{"formula": "Hf transport along the (11-21)/[1-100] symmetric tilt grain boundary in hexagonal close-packed Ru", "xc": "RPBE", "remark": "the same calculation in r2SCAN missed its lab check", "segregation energy from the energetically most favorable site in bulk ruthenium (negative if exothermic) [eV]": -0.46}